Calculated properties

When hydridodimethylaluminium adsorbed on a full inhibitor layer of butanethiol (bound by BuSH → C4H9S* + ½ H2; 6.1 per nm²) on clean (111) surface of copper (surface cell area 1.48 nm², p = 10 Pa) is calculated with transition-state theory on r2SCAN+rVV10 (remark: not checked against measurements; with estimated vibrations), the log10 of the equilibrium fractional coverage by the intact molecule at 250 °C, ignoring reactions is -9.4.
When H2O adsorbed on a full inhibitor layer of N,N-dimethylaniline (bound by PhNMe2 → C8H10N* + ½ H2; 2.0 per nm²) on clean (110) surface of tungsten (surface cell area 1.48 nm², p = 10 Pa) is calculated with transition-state theory on r2SCAN+rVV10 (remark: this method missed its lab check on layers' densities and losses), the log10 of the equilibrium fractional coverage by the intact molecule at 250 °C, ignoring reactions is -7.5.
When tetrakis(dimethylamido)hafnium adsorbed on a full inhibitor layer of ethanol (bound by EtOH → C2H5O* + H*; 5.1 per nm²), less one molecule per cell, on bare (001) face of TiSi2 in the C54 structure (Strukturbericht notation) (surface cell area 1.57 nm², p = 10 Pa) is calculated with transition-state theory on rev-vdW-DF2//r2SCAN+rVV10 (remark: not checked against measurements; the slab has a lower form; with estimated vibrations), the log10 of the equilibrium fractional coverage by the intact molecule at 250 °C, ignoring reactions is -9.2.
When MoCl5 adsorbed on a full inhibitor layer of aniline (bound by aniline + OH* → C6H6N* + H2O; 3.8 per nm²), less one molecule per cell, on amorphous-like RuO2 layer on Ru(0001) with 3.8 surface OH per nm² (modelling Ru's native oxide) (surface cell area 1.57 nm², p = 10 Pa) is calculated with transition-state theory on rev-vdW-DF2//r2SCAN+rVV10 (remark: not checked against measurements; its electronic state is in doubt; one patch of a glass that a learned potential made; with estimated vibrations), the log10 of the equilibrium fractional coverage by the intact molecule at 400 °C, ignoring reactions is -7.1.
When H2O adsorbed on a full inhibitor layer of methanethiol (bound by MeSH → CH3S* + ½ H2; 6.3 per nm²) on bare Ru(0001) (1.57 nm² cell, gas at 10 Pa) is calculated with transition-state theory on r2SCAN+rVV10 (remark: this method missed its lab check on layers' densities and losses), the log10 of the equilibrium fractional coverage by the intact molecule at 250 °C, ignoring reactions is -5.4.
When tricarbonyl(trimethylenemethane)ruthenium adsorbed on a full inhibitor layer of 1,2-ethanedithiol (bound by ethanedithiol → C2H5S2* + ½ H2; 3.4 per nm²), less one molecule per cell, on bare TiN(100) (1.78 nm² cell, gas at 10 Pa) is calculated with transition-state theory on r2SCAN+rVV10 (remark: not checked against measurements; the reference layer relaxed to a lower form; with estimated vibrations), the log10 of the equilibrium fractional coverage by the intact molecule at 250 °C, ignoring reactions is -6.4.
When MoO2Cl2 adsorbed on a full inhibitor layer of bis(dimethylamino)dimethylsilane (bound by SiMe2(NMe2)2 → SiC4H12N* + C2H6N*; 1.3 per nm²) on bare cubic TaN(100), distorted (surface cell area 1.54 nm², p = 10 Pa) is calculated with transition-state theory on r2SCAN+rVV10 (remark: not checked against measurements; its electronic state is in doubt; the ideal slab's distortion is peculiar to this cell; with estimated vibrations), the log10 of the equilibrium fractional coverage by the intact molecule at 400 °C, ignoring reactions is 0.0.
We ran transition-state theory on r2SCAN+rVV10 on bis(ethylcyclopentadienyl)ruthenium adsorbed on a full inhibitor layer of aniline (bound by aniline → C6H6N* + H*; 2.7 per nm²) on adsorbate-free (010) face of NiSi (Miller indices referred to the Pnma cell with b shortest) (surface cell area 1.13 nm², p = 10 Pa) (remark: not checked against measurements; the slab has a lower form; with estimated vibrations) and found that its log10 of the equilibrium fractional coverage by the intact molecule at 250 °C, ignoring reactions is -5.7.
When H2 adsorbed on a full inhibitor layer of butyltrihydroxysilane (bound by Si(nBu)(OH)3 + OH* → SiC4H11O3* + H2O; 3.6 per nm²) on a-Al2O3 (7.2 OH/nm²) (surface cell area 1.11 nm², p = 10 Pa) is calculated with transition-state theory on HSE06-D3(BJ)//r2SCAN+rVV10 (remark: r2SCAN+rVV10 missed its lab check on layers' densities and losses; one patch of a glass that a learned potential made; the slab has a lower form), the log10 of the equilibrium fractional coverage by the intact molecule at 250 °C, ignoring reactions is -7.6.
We ran transition-state theory on optB88-vdW//r2SCAN+rVV10 on MoCl5 adsorbed on a full inhibitor layer of butanethiol (bound by BuSH → C4H9S* + ½ H2; 7.0 per nm²), less one molecule per cell, on bare Rh(111) (0.99 nm² cell, gas at 10 Pa) (remark: not checked against measurements; each molecule is taken to wait as the bound ion; its electronic state is in doubt; r2SCAN+rVV10's magnetism here may be an artefact; the adsorbed precursor is ionized, so this holds only at about one per cell; the reference layer relaxed to a lower form; with estimated vibrations) and found that its log10 of the equilibrium fractional coverage by the intact molecule at 400 °C, ignoring reactions is -3.2.
When tricarbonyl(trimethylenemethane)ruthenium adsorbed on a full inhibitor layer of (dimethylamino)trimethylsilane (bound by SiMe3(NMe2) + H* → SiC3H9* + C2H7N; 3.4 per nm²) on Si(100)-(2×1), with one OH and one H on each dimer, and every OH on the same side of the row (1.18 nm² cell, gas at 10 Pa) is calculated with transition-state theory on r2SCAN+rVV10 (remark: not checked against measurements; with estimated vibrations), the log10 of the equilibrium fractional coverage by the intact molecule at 250 °C, ignoring reactions is -10.7.
When (1-ethyl-1,4-cyclohexadiene)(ethylbenzene)ruthenium adsorbed on wurtzite CoO(0001) with 5.7 bridging OH per nm² (a model of cobalt's native oxide) (1.40 nm² cell, gas at 10 Pa) is calculated with transition-state theory on rev-vdW-DF2//r2SCAN+rVV10 (remark: not checked against measurements; crowded by its periodic images; this method nearly closes the oxide's gap), the log10 of the equilibrium fractional coverage by the intact molecule at 250 °C, ignoring reactions is -7.4.